[r2SCAN+rVV10] Ta2NbWC2 (P3m1), neutral Nb-on-W antisite, 24-atom cell: N(E) within ~0.4 eV of E_F = 0.321 states/eV per atom
[optPBE-vdW] rhombohedral Ba2MgAu6Si (R-3m), indium incorporated on the gold sublattice, 1 out of 18: N(E) within ~0.4 eV of E_F = 0.424 states/eV per atom
[PBEsol] hexagonal LaNi3Cu2 (P6/mmm), neutral vacancy on the lanthanum sublattice, 36-atom supercell: N(E) within ~0.4 eV of E_F = 0.850 states/eV per atom
[PBEsol] cubic ZnSn2 (Fm-3m), copper incorporated on the zinc sublattice, 1 out of 8 (remark: doubtful): N(E) within ~0.4 eV of E_F = 0.322 states/eV per atom
[SCAN+rVV10] orthorhombic MoIr5 (Amm2): N(E) within ~0.4 eV of E_F = 0.753 states/eV per atom
[r2SCAN] orthorhombic Ba2CuGa7 (Cmm2), aluminum incorporated on the gallium sublattice (site 2 of 5), 1 out of 21 (remark: doubtful): N(E) within ~0.4 eV of E_F = 0.331 states/eV per atom
[HSE06] famatinite-type Cu3AsSe4, phosphorus incorporated on the copper sublattice (site 2 of 2), 1 out of 12: N(E) within ~0.4 eV of E_F = 0.284 states/eV per atom
[v2-sregTM] trigonal Ti2Mo2S7Te (P3m1), neutral molybdenum on the titanium site (6-fold site), 36-atom supercell: N(E) within ~0.4 eV of E_F = 0.369 states/eV per atom, spin polarization near the Fermi level = 16.70 %, largest local magnetic moment (spin contribution) = 0.469 Bohr magnetons
[WC] monoclinic VRuRh4 (P2/m): N(E) within ~0.4 eV of E_F = 1.037 states/eV per atom
[r2SCAN] orthorhombic Ca2CuO3 (Immm), selenium incorporated on the copper sublattice, 1 out of 5: N(E) within ~0.4 eV of E_F = 0.112 states/eV per atom
[SOGGA11] Au6AgSn (P-6m2): N(E) within ~0.4 eV of E_F = 0.285 states/eV per atom
[r2SCAN] tetragonal Sr2Pd3InSn4 (P-4m2), neutral vacancy on the tin sublattice (site 1 of 3), 30-atom supercell: N(E) within ~0.4 eV of E_F = 0.458 states/eV per atom